First-principles data

## Fe2Se3S (Pmn2_1)
G0W0 from r2SCAN results
fast impact-ionisation onset E_onset (electrons, G0W0): 2.2 eV
calculated G0W0 band gap used for the impact ionization rates: 0.94 eV
fast impact ionisation onset E_onset for holes (G₀W₀): 2.8 eV
G0W0 quasiparticle lifetime of electrons 15 eV above the conduction band minimum: 0.51 fs